Calculated properties

According to rev-vdW-DF2 with HSE06 band edges, Re_{Al} in Al7 B1 N8 (Cm) (at the 4b lattice site of an ordered alloy, with 4 nitrogen neighbours averaging 1.90 Å from the site, atoms exchanged with the pure elemental phases) (remark: not checked against measurements) has a defect formation energy E^f for a mid-gap Fermi level of 6.08 eV and a thermodynamically stable charge state at EF = E_VBM + Eg/2 of 1 e. According to G0W0@ωB97X-D3(BJ)//ωB97X-D3(BJ), gaseous SeH(tBu) (name: (tert-butyl)hydridoselenium) has an ionisation energy of occupied level 1, counted from the highest, degenerate levels grouped of 8.6 eV, an ionisation energy of occupied level 2, counted from the highest, degenerate levels grouped of 10.7 eV, an ionisation energy of occupied level 3, counted from the highest, degenerate levels grouped of 12.2 eV, an ionisation energy of occupied level 4, counted from the highest, degenerate levels grouped of 12.7 eV, an ionisation energy of occupied level 5, counted from the highest, degenerate levels grouped of 13.4 eV and an ionisation energy of occupied level 6, counted from the highest, degenerate levels grouped of 14.1 eV. According to DFT-r2SCAN, the 11 non-hydroxyl O atoms (those within 4 Å of the defect) at interstitial H (charge +1; as a hydroxyl; nearest metals Ga at 2.3 Å, Ga at 2.5 Å, In at 2.8 Å, Ga at 2.8 Å and In at 3.3 Å) in amorphous InGaO_x (In/Ga = 1/5) (remark: not checked against measurements; a learned potential made the glass; includes a lasting rearrangement of the glass; without the cell's charged background, about 0.2 eV higher per unit of positive charge) has a mean initial-state ΔEB(O 1s) relative to the same atoms with no defect of 0.03 eV. At the HSE06 on r2SCAN geometries level, a Zn atom (bonded to 4 O; 2.05 Å from the defect) at an O vacancy (charge +2; the missing O was bonded to 1 Ga and 3 Zn; nearest metals Zn at 2.0 Å, Zn at 2.0 Å, Ga at 2.2 Å, Zn at 2.8 Å and Ga at 3.0 Å) in amorphous In-Ga-Zn-O (In:Ga:Zn = 1:3:6) (remark: such values missed their lab check; a learned potential made the glass; includes a lasting rearrangement of the glass; the sign means little, as η is near 1) shows a ⁶⁷Zn quadrupole coupling C_Q (eQV_zz/h) of -18.3 MHz.